First-principles data

Task: estimate the rVV10 result for Ir substituting for Pt in Ti3Pt (Pm-3n) (1 in 8).
Answer: DOS within ~0.4 eV of E<sub>F</sub> 1.277 states/eV per atom

Q: What does r2SCAN+D3(BJ)-ATM give for Te substituting for Se in a sheet of Ta2BSe2 (1 in 14) (remark: doubtful)?
A: The work function is 5.3 eV.

Q: What does PBEsol give for the (100) surface plane of CoPtNi<sub>2</sub> (I-4m2) (t<sub>film</sub> = 9.0 Å)?
A: The DOS within ~0.2 eV of E<sub>F</sub> is 1.396 states/eV per atom, the spin polarisation near the Fermi level is -67.38 % and the maximum local spin moment is 2.008 μ_B.

Task: estimate the LDA result for an isolated sheet of Hf<sub>3</sub>TiS<sub>5</sub>Se<sub>3</sub> (Cm) (1L).
Answer: CBM depth below vacuum 5.6 eV